Simulation summary

compound & space group & system & functional & remark & static relative permittivity \\
\hline
KTlPb$_2$Cl$_6$ & R3 & - & DFT (r2SCAN) & - & 17.7 \\
Na3Sr3AsSb2 & P-62m & at 3 GPa & DFT (PBEsol) & doubtful & 15.4 \\
Cu$_2$CaGeS$_4$ & I$\bar{4}$2m & - & DFT (PBEsol) & doubtful & 11.0 \\
MgZnCd$_2$Se$_4$ & Cm & - & DFT (PBEsol) & doubtful & 9.9 \\